Calculated properties

[HSE06@PBE] chalcopyrite InGaP2: calculated smallest direct gap = 1.976 eV [experiment: Ga0.5In0.5P (alloy, F-43m): band gap 1.9 eV (298 K, direct, disordered, lattice-matched to GaAs, spectroscopic ellipsometry)]
[DFT (PBEsol)] zirconium nitride (ZrN), thin (10-10)-oriented layer, about 8 Å thick, with Mo for the outermost Zr: net magnetic moment = 0.11 μB per atom
[DFT (PBE)] InGaS2, 2D slab: electron affinity = 4.19 eV
[PET-OMat-S (machine-learned potential)] Mn2CoNiAl2Si2 (P-4m2, No. 115): energy of mixing from MnCoAlSi and MnNiAlSi in the F-43m structure = -11.33 meV/atom